Computed values

GeV$_{4}$O$_{10}$ in P4$_{2}$/mnm by DFT-r2SCAN → theoretical electronic band gap 0.33 eV